DFT results

MoSnO4 (space group I4_1md) was studied in SCAN (remark: not the ground state), where its theoretical bandgap energy equals 0.00 eV.